DFT results

Formula; Space group; Theory; Result
Ga2SbSe; C2/m; SG4; D(E) averaged from about 0.4 eV below to about 0.4 eV above EF 0.370 states/eV per atom
AlAs2Ga2P; Cm, No. 8; DFT (r2SCAN); hole conductivity effective mass (directional harmonic mean) 0.210 m0